r2SCAN+rVV10 predicts that SiHMe3 adsorbed on Si(100)-(2×1), with one OH and one H on each dimer, and every OH on the same side of the row (coverage 0.85 per nm², intact) has a deformation energy of the surface of 0.03 eV, a deformation energy of the adsorbate of 0.01 eV, an interaction energy of the deformed adsorbate and surface of -0.41 eV and a nonlocal dispersion term of the adsorption energy of -0.24 eV. r2SCAN+rVV10 predicts that distorted cubic TaN(100), bare, with adsorbed MoF6 (non-dissociative adsorption, θ = 0.65 nm⁻²) (remark: the thin slab distorts; the surface is metastable, as it has a lower form; at best metastable, as a reacted form is lower in r2SCAN+rVV10) has a deformation energy of the surface of 1.15 eV, a deformation energy of the adsorbate of 5.75 eV, an interaction energy of the deformed adsorbate and surface of -12.75 eV and a nonlocal dispersion term of the adsorption energy of -0.60 eV.